compound  case  method  remark  vibrational wavenumber of S in the frozen host (lowest of its three modes) [cm⁻¹]  median of the three sulfur vibration frequencies in the rigid-lattice approximation [cm⁻¹]  frequency ν of the stiffest of the three localized S modes with the host held fixed [cm⁻¹]
subsurface S interstitial in Rh(111)  1.8 S atoms/nm², lowest-energy site within 2.15 Å below the surface  rev-vdW-DF2  a host atom moved far off its site  281  286  450